Calculations on Cu2Ge [P-62m] with r2SCAN, from the optical spectrum yield a ħω_p (Drude) of 6.30 eV.